According to GGA-PBE, trigonal GeSnC (space group P3m1, #156) (remark: doubtful: it includes the strain energy of another functional's geometry) has a ΔEf of 1.47 eV atom⁻¹.
At the r2SCAN meta-GGA level, Si3GeO8 (space group C2) shows a me* of 0.58 m_e.